{"compound": "Sn₃SiS₈", "space_group": "No. 12", "method": "r2SCAN+rVV10", "formation energy [eV/atom]": -0.55}
{"compound": "Ba3CdSi2", "space_group": "P21/c", "method": "HSE06", "formation energy [eV/atom]": -0.32}
{"compound": "MgGe₂S₂", "space_group": "No. 164", "method": "r2SCAN", "formation energy [eV/atom]": -0.80}
{"compound": "Hf6C5Bi2", "space_group": "R-3m", "system": "no spin", "method": "r2SCAN", "formation energy [eV/atom]": -0.93}
{"compound": "Cu3In2AlTe6", "space_group": "I-42d", "method": "r2SCAN+rVV10", "formation energy [eV/atom]": -0.35}
{"compound": "Rb₂PtTeO₅", "space_group": "No. 11", "method": "r2SCAN", "formation energy [eV/atom]": -1.24}
{"compound": "CaCdPd₂Sn₄O₁₂", "space_group": "No. 47", "method": "r2SCAN+rVV10", "formation energy [eV/atom]": -1.77}
{"compound": "Mg₁₂SbTe₁₀I", "space_group": "No. 111", "method": "r2SCAN+rVV10", "formation energy [eV/atom]": -0.96}
{"compound": "Ti₅Hg₄", "space_group": "No. 139", "method": "r2SCAN", "formation energy [eV/atom]": -0.08}
{"compound": "K8OsTa7O23N", "space_group": "P4mm", "method": "r2SCAN", "formation energy [eV/atom]": -2.66}
{"compound": "Ta4Ni17Te4", "space_group": "P4mm", "method": "r2SCAN", "formation energy [eV/atom]": -0.27}
{"compound": "MgCd₂ZnGe₄N₈", "space_group": "No. 81", "method": "HSE06+D3", "formation energy [eV/atom]": -0.28}
{"compound": "Cs2TaVN4", "space_group": "F-43m", "method": "r2SCAN", "formation energy [eV/atom]": -1.03}
{"compound": "Sc3RuCl4", "space_group": "I4/m", "method": "r2SCAN+rVV10", "formation energy [eV/atom]": -1.85}
{"compound": "ErCo₃Si₂", "space_group": "No. 194", "method": "r2SCAN", "formation energy [eV/atom]": -0.62}
{"compound": "RaLaTi₂O₆", "space_group": "No. 221", "method": "r2SCAN+rVV10", "formation energy [eV/atom]": -3.51}
{"compound": "YRh₅", "space_group": "No. 191", "method": "r2SCAN", "formation energy [eV/atom]": -0.32}
{"compound": "NaSnP", "space_group": "No. 160", "method": "r2SCAN+rVV10", "formation energy [eV/atom]": -0.38}
{"compound": "SrCoSi", "space_group": "No. 129", "method": "r2SCAN", "formation energy [eV/atom]": -0.42}
{"compound": "NaHf₂Al₇Si", "space_group": "No. 129", "method": "r2SCAN", "formation energy [eV/atom]": -0.35}
{"compound": "WIr₄Tl", "space_group": "No. 139", "method": "r2SCAN", "formation energy [eV/atom]": -0.07}
{"compound": "LiAlSi₂P₄", "space_group": "No. 82", "method": "r2SCAN+rVV10", "formation energy [eV/atom]": -0.46}
{"compound": "Na₁₆W₇TeO₃₂", "space_group": "No. 215", "method": "r2SCAN", "formation energy [eV/atom]": -2.23}
{"compound": "W₈Fe₂Al", "space_group": "No. 65", "method": "r2SCAN", "formation energy [eV/atom]": 0.01}
{"compound": "Li₄Pb", "space_group": "No. 87", "experiment": "Li4Pb (γ): formation enthalpy -176 kJ/mol", "method": "r2SCAN+rVV10", "formation energy [eV/atom]": -0.33}
{"compound": "La₄CuSb₄", "space_group": "No. 121", "method": "r2SCAN", "formation energy [eV/atom]": -1.32}
{"compound": "Ir₆BeGa₄Al", "space_group": "No. 12", "method": "r2SCAN", "formation energy [eV/atom]": -0.58}
{"compound": "MgAl₂SiN₄", "space_group": "No. 4", "method": "r2SCAN+rVV10", "formation energy [eV/atom]": -1.53}
{"compound": "Lu₃Ga₂Al₃O₁₂", "space_group": "No. 230", "method": "r2SCAN", "formation energy [eV/atom]": -3.23}
{"compound": "Nd₂IrAg", "space_group": "No. 11", "method": "r2SCAN", "formation energy [eV/atom]": -0.57}
{"compound": "W₂Au₂C", "space_group": "No. 166", "method": "r2SCAN", "formation energy [eV/atom]": 0.12}
{"compound": "LaDyO2Cl2", "space_group": "P21/m", "method": "r2SCAN+rVV10", "formation energy [eV/atom]": -3.56}